Calculated properties

Compound; System; Method; Remark; Result
gaseous HfEt(NMe2)2; name: bis(dimethylamido)(ethyl)hafnium; binary-encounter-Bethe (BEB) theory on G0W0 levels//ωB97X-D3(BJ); not checked against measurements; "peak total electron-impact ionization cross section 30.0 Å²; electron energy at the peak of the ionization cross section 69 eV"
gaseous Ga(allyl)3; name: tris(allyl)gallium; binary-encounter-Bethe (BEB) theory on G0W0 levels//ωB97X-D3(BJ); this method missed its lab check; peak total electron-impact ionization cross section 27.7 Å²
gaseous Mo(allyl); name: (allyl)molybdenum; binary-encounter-Bethe (BEB) theory on G0W0 levels//ωB97X-D3(BJ); not checked against measurements; "peak total electron-impact ionization cross section 17.3 Å²; electron energy at the peak of the ionization cross section 62 eV"
gaseous GeCl3(O2CH); name: trichloro(formato)germane; binary-encounter-Bethe (BEB) theory on Hartree-Fock orbitals with an ωB97M-V threshold; this method missed its lab check; peak total electron-impact ionization cross section 15.2 Å²
gaseous Fe(C2Me2)(CO)3; name: (2-butyne)tricarbonyliron; binary-encounter-Bethe (BEB) theory on G0W0 levels//ωB97X-D3(BJ); not checked against measurements; "peak total electron-impact ionization cross section 23.1 Å²; electron energy at the peak of the ionization cross section 88 eV"
gaseous SnH2(vinyl); name: dihydrido(vinyl)tin; binary-encounter-Bethe (BEB) theory on G0W0 levels//ωB97X-D3(BJ); this method missed its lab check; peak total electron-impact ionization cross section 10.6 Å²
gaseous WHCl; name: chlorohydridotungsten; binary-encounter-Bethe (BEB) theory on G0W0 levels//ωB97X-D3(BJ); not checked against measurements; "peak total electron-impact ionization cross section 10.5 Å²; electron energy at the peak of the ionization cross section 62 eV"
gaseous La(tBu)Cl2; name: (tert-butyl)dichlorolanthanum; binary-encounter-Bethe (BEB) theory on G0W0 levels//ωB97X-D3(BJ); not checked against measurements; "peak total electron-impact ionization cross section 25.1 Å²; electron energy at the peak of the ionization cross section 68 eV"
gaseous GeH3(OSiMe3); name: (trimethylsiloxy)germane; binary-encounter-Bethe (BEB) theory on G0W0 levels//ωB97X-D3(BJ); this method missed its lab check; peak total electron-impact ionization cross section 19.0 Å²
gaseous MoCl2(PMe3); name: dichloro(trimethylphosphine)molybdenum; binary-encounter-Bethe (BEB) theory on G0W0 levels//ωB97X-D3(BJ); not checked against measurements; "peak total electron-impact ionization cross section 27.2 Å²; electron energy at the peak of the ionization cross section 66 eV"
gaseous GaEt2Cl; name: chlorodiethylgallium; binary-encounter-Bethe (BEB) theory on G0W0 levels//ωB97X-D3(BJ); this method missed its lab check; peak total electron-impact ionization cross section 18.7 Å²
gaseous GaCl3(NCMe); name: (acetonitrile)trichlorogallium; binary-encounter-Bethe (BEB) theory on Hartree-Fock orbitals with an ωB97M-V threshold; this method missed its lab check; peak total electron-impact ionization cross section 17.6 Å²
gaseous GaH2(OEt); name: ethoxodihydridogallium; binary-encounter-Bethe (BEB) theory on G0W0 levels//ωB97X-D3(BJ); this method missed its lab check; peak total electron-impact ionization cross section 11.5 Å²
gaseous GeH2(NCMe); name: (acetonitrile)dihydridogermanium; binary-encounter-Bethe (BEB) theory on G0W0 levels//ωB97X-D3(BJ); this method missed its lab check; peak total electron-impact ionization cross section 11.8 Å²
gaseous RuOCl3; name: trichlorooxoruthenium; binary-encounter-Bethe (BEB) theory on G0W0 levels//ωB97X-D3(BJ); not checked against measurements; "peak total electron-impact ionization cross section 16.3 Å²; electron energy at the peak of the ionization cross section 76 eV"
gaseous [InI3]2; name: indium triiodide dimer; binary-encounter-Bethe (BEB) theory on G0W0 levels//ωB97X-D3(BJ); this method missed its lab check; peak total electron-impact ionization cross section 40.0 Å²
gaseous ScF2; name: scandium difluoride; binary-encounter-Bethe (BEB) theory on G0W0 levels//ωB97X-D3(BJ); not checked against measurements; "peak total electron-impact ionization cross section 6.36 Å²; electron energy at the peak of the ionization cross section 96 eV"
gaseous SbH2(OSiMe3); name: dihydrido(trimethylsiloxo)antimony; binary-encounter-Bethe (BEB) theory on G0W0 levels//ωB97X-D3(BJ); this method missed its lab check; peak total electron-impact ionization cross section 20.0 Å²
gaseous AlH3(SMe2); name: (dimethyl sulfide)trihydridoaluminium; binary-encounter-Bethe (BEB) theory on G0W0 levels//ωB97X-D3(BJ); this method missed its lab check; peak total electron-impact ionization cross section 14.5 Å²
gaseous AgS; name: silver monosulfide; binary-encounter-Bethe (BEB) theory on G0W0 levels//ωB97X-D3(BJ); not checked against measurements; "peak total electron-impact ionization cross section 10.2 Å²; electron energy at the peak of the ionization cross section 67 eV"
gaseous BiF2; name: bismuth difluoride; binary-encounter-Bethe (BEB) theory on Hartree-Fock orbitals with an ωB97M-V threshold; this method missed its lab check; peak total electron-impact ionization cross section 5.65 Å²
gaseous WHCl4; name: tetrachlorohydridotungsten; binary-encounter-Bethe (BEB) theory on G0W0 levels//ωB97X-D3(BJ); not checked against measurements; "peak total electron-impact ionization cross section 19.1 Å²; electron energy at the peak of the ionization cross section 68 eV"